| Formula | Functional | Bond dissociation enthalpy (BDE) at 298 K [kJ mol⁻¹] |
|---|---|---|
| gas-phase reaction GeCl(OH)3 → Ge(OH)3 + Cl | CCSD(T)//PBE0-D3(BJ) | 405.2 |